| Compound | Symmetry | Functional | Formation energy [eV/atom] |
|---|---|---|---|
| Li2CaCeTe4 | P2/m | r2SCAN+rVV10 | -1.4 |
| Ta7Te12 | C2/m | r2SCAN+rVV10 | -0.4 |